Ra$_{2}$Eu(BO$_{3}$)$_{2}$ in C2/m, #12 | DFT (r2SCAN) | EFG tensor eigenvalue V$_{zz}$ for B: 2.62 ×10²¹ V/m² | asymmetry parameter of the electric field gradient at B: 0.04 | B NQCC (absolute value): 2.57 MHz | highest B NQR frequency: 1.29 MHz
Zr$_{2}$V$_{4}$Si$_{3}$C$_{3}$ in C2/c, #15 | DFT (r2SCAN) | EFG tensor eigenvalue V$_{zz}$ for Zr: -2.08 ×10²¹ V/m² | asymmetry parameter of the electric field gradient at Zr: 0.77 | Zr NQCC (absolute value): 8.84 MHz | highest Zr NQR frequency: 2.43 MHz
KCuMn$_{2}$Br$_{8}$ (potassium copper manganese bromide) in P$\bar{3}$, #147 | r²SCAN+U+rVV10 | EFG tensor eigenvalue V$_{zz}$ for K: -0.03 ×10²¹ V/m² | EFG tensor eigenvalue V$_{zz}$ for Cu: -0.44 ×10²¹ V/m² | asymmetry parameter of the electric field gradient at Cu: 0.00 | Cu NQCC (absolute value): 2.31 MHz | highest Cu NQR frequency: 1.16 MHz | EFG tensor eigenvalue V$_{zz}$ for Mn: -0.64 ×10²¹ V/m²
KCoCrF$_{6}$ (potassium cobalt chromium fluoride) in P$\bar{1}$, #2 | r²SCAN+U | EFG tensor eigenvalue V$_{zz}$ for K: -0.71 ×10²¹ V/m² | asymmetry parameter of the electric field gradient at K: 0.25 | K NQCC (absolute value): 1.04 MHz | highest K NQR frequency: 0.525 MHz
Ba8RhPd2Pt in Cmmm | DFT (r2SCAN) | EFG tensor eigenvalue V$_{zz}$ for Rh: -2.54 ×10²¹ V/m² | asymmetry parameter of the electric field gradient at Rh: 0.09 | EFG tensor eigenvalue V$_{zz}$ for Pd: 2.30 ×10²¹ V/m² | asymmetry parameter of the electric field gradient at Pd: 0.47 | Pd NQCC (absolute value): 36.7 MHz | highest Pd NQR frequency: 10.6 MHz
Na₃Sc₂USe₆ in C2/m | DFT (r2SCAN) | EFG tensor eigenvalue V$_{zz}$ for Sc: -0.10 ×10²¹ V/m² | asymmetry parameter of the electric field gradient at Sc: 0.53 | Sc NQCC (absolute value): 0.534 MHz | highest Sc NQR frequency: 0.111 MHz
Li$_{2}$CuF$_{4}$ (lithium copper fluoride) in P4$_{1}$22, #91 | r²SCAN+U | EFG tensor eigenvalue V$_{zz}$ for Cu: -24.1 ×10²¹ V/m² | asymmetry parameter of the electric field gradient at Cu: 0.05 | Cu NQCC (absolute value): 128 MHz | highest Cu NQR frequency: 64.0 MHz
K$_{3}$PbS$_{3}$ (potassium lead sulfide) in C2/m, #12 | r²SCAN+rVV10 | EFG tensor eigenvalue V$_{zz}$ for Pb: 0.45 ×10²¹ V/m² | asymmetry parameter of the electric field gradient at Pb: 0.50
C₁₀H₁₀AgN₃O₅ in P1̄ | r²SCAN+rVV10 | EFG tensor eigenvalue V$_{zz}$ for Ag: -22.5 ×10²¹ V/m² | asymmetry parameter of the electric field gradient at Ag: 0.39
BaPd$_{3}$Si$_{2}$ (barium palladium silicide) in P6/mmm, #191 | DFT (r2SCAN) | EFG tensor eigenvalue V$_{zz}$ for Ba: 26.4 ×10²¹ V/m² | asymmetry parameter of the electric field gradient at Ba: 0.00 | Ba NQCC (absolute value): 151 MHz | highest Ba NQR frequency: 75.3 MHz | EFG tensor eigenvalue V$_{zz}$ for Pd: 2.38 ×10²¹ V/m² | asymmetry parameter of the electric field gradient at Pd: 0.52
intermetallic Sc$_{5}$MgZr$_{2}$ in P$\bar{1}$, #2 | DFT (r2SCAN) | EFG tensor eigenvalue V$_{zz}$ for Mg: 1.32 ×10²¹ V/m² | asymmetry parameter of the electric field gradient at Mg: 0.39 | Mg NQCC (absolute value): 6.34 MHz | highest Mg NQR frequency: 1.85 MHz
ZrTi2Ga4 in I4/mmm | DFT (r2SCAN) | EFG tensor eigenvalue V$_{zz}$ for Zr: 8.79 ×10²¹ V/m² | asymmetry parameter of the electric field gradient at Zr: 0.00 | Zr NQCC (absolute value): 37.4 MHz | highest Zr NQR frequency: 11.2 MHz | EFG tensor eigenvalue V$_{zz}$ for Ti: -3.81 ×10²¹ V/m² | asymmetry parameter of the electric field gradient at Ti: 0.00
Y2Ni4CuSb3 in P-4m2 | DFT (r2SCAN) | EFG tensor eigenvalue V$_{zz}$ for Y: -1.46 ×10²¹ V/m² | asymmetry parameter of the electric field gradient at Y: 0.33 | EFG tensor eigenvalue V$_{zz}$ for Cu: 0.79 ×10²¹ V/m² | asymmetry parameter of the electric field gradient at Cu: 0.00 | Cu NQCC (absolute value): 4.23 MHz | highest Cu NQR frequency: 2.11 MHz
IrHCl₄ in C2/c | r²SCAN+rVV10 | EFG tensor eigenvalue V$_{zz}$ for H: 0.45 ×10²¹ V/m² | asymmetry parameter of the electric field gradient at H: 0.08 | H NQCC (absolute value): 0.031 MHz | highest H NQR frequency: 0.024 MHz
intermetallic Ba$_{3}$Ag$_{9}$Zn$_{2}$ in Immm, #71 | DFT (r2SCAN) | EFG tensor eigenvalue V$_{zz}$ for Zn: 5.80 ×10²¹ V/m² | asymmetry parameter of the electric field gradient at Zn: 0.27 | Zn NQCC (absolute value): 17.1 MHz | highest Zn NQR frequency: 5.06 MHz
YNbSi (yttrium niobium silicide) in I4/mmm, #139 | DFT (r2SCAN) | EFG tensor eigenvalue V$_{zz}$ for Y: -2.54 ×10²¹ V/m² | asymmetry parameter of the electric field gradient at Y: 0.00 | EFG tensor eigenvalue V$_{zz}$ for Nb: 2.94 ×10²¹ V/m² | asymmetry parameter of the electric field gradient at Nb: 0.23 | Nb NQCC (absolute value): 22.7 MHz | highest Nb NQR frequency: 3.77 MHz
BaLaPdS$_{3}$ (barium lanthanum palladium sulfide) in Cmcm, #63 | r²SCAN+rVV10 | EFG tensor eigenvalue V$_{zz}$ for Ba: 2.52 ×10²¹ V/m² | asymmetry parameter of the electric field gradient at Ba: 0.95 | Ba NQCC (absolute value): 14.4 MHz | highest Ba NQR frequency: 8.21 MHz | EFG tensor eigenvalue V$_{zz}$ for La: 2.61 ×10²¹ V/m² | asymmetry parameter of the electric field gradient at La: 0.62
intermetallic MgTaPd$_{14}$ in P4/mmm, #123 | DFT (r2SCAN) | EFG tensor eigenvalue V$_{zz}$ for Mg: -0.10 ×10²¹ V/m² | asymmetry parameter of the electric field gradient at Mg: 0.00 | Mg NQCC (absolute value): 0.492 MHz | highest Mg NQR frequency: 0.148 MHz | EFG tensor eigenvalue V$_{zz}$ for Ta: -5.83 ×10²¹ V/m² | asymmetry parameter of the electric field gradient at Ta: 0.00
intermetallic CaAu$_{2}$Zn$_{4}$ in P4$_{2}$/mnm, #136 | DFT (r2SCAN) | EFG tensor eigenvalue V$_{zz}$ for Ca: -1.29 ×10²¹ V/m² | asymmetry parameter of the electric field gradient at Ca: 0.46 | Ca NQCC (absolute value): 1.27 MHz | highest Ca NQR frequency: 0.267 MHz | EFG tensor eigenvalue V$_{zz}$ for Zn: 4.29 ×10²¹ V/m² | asymmetry parameter of the electric field gradient at Zn: 0.24
TlAg2CaCl8 in P2/m | r²SCAN+rVV10 | EFG tensor eigenvalue V$_{zz}$ for Tl: 13.7 ×10²¹ V/m² | asymmetry parameter of the electric field gradient at Tl: 0.16 | EFG tensor eigenvalue V$_{zz}$ for Ag: -3.13 ×10²¹ V/m² | asymmetry parameter of the electric field gradient at Ag: 0.83 | EFG tensor eigenvalue V$_{zz}$ for Ca: -0.70 ×10²¹ V/m² | asymmetry parameter of the electric field gradient at Ca: 0.96
Na$_{2}$SiAs$_{2}$ in Ibam, #72 | DFT (r2SCAN) | EFG tensor eigenvalue V$_{zz}$ for As: -16.0 ×10²¹ V/m² | asymmetry parameter of the electric field gradient at As: 0.98 | As NQCC (absolute value): 120 MHz | highest As NQR frequency: 68.9 MHz
Ti$_{3}$AlC (titanium aluminum carbide) in Cmcm, #63 | DFT (r2SCAN) | EFG tensor eigenvalue V$_{zz}$ for Al: 3.01 ×10²¹ V/m² | asymmetry parameter of the electric field gradient at Al: 0.62 | Al NQCC (absolute value): 10.7 MHz | highest Al NQR frequency: 3.01 MHz | EFG tensor eigenvalue V$_{zz}$ for C: 0.46 ×10²¹ V/m² | asymmetry parameter of the electric field gradient at C: 0.55
intermetallic MgAl$_{8}$ in I4/mmm, #139 | DFT (r2SCAN) | EFG tensor eigenvalue V$_{zz}$ for Mg: 0.17 ×10²¹ V/m² | asymmetry parameter of the electric field gradient at Mg: 0.00 | Mg NQCC (absolute value): 0.799 MHz | highest Mg NQR frequency: 0.240 MHz
Cs2PtTe2 in Immm | r²SCAN+rVV10 | EFG tensor eigenvalue V$_{zz}$ for Cs: 7.65 ×10²¹ V/m² | asymmetry parameter of the electric field gradient at Cs: 0.72 | Cs NQCC (absolute value): 0.635 MHz | highest Cs NQR frequency: 0.129 MHz | EFG tensor eigenvalue V$_{zz}$ for Te: -34.2 ×10²¹ V/m² | asymmetry parameter of the electric field gradient at Te: 0.31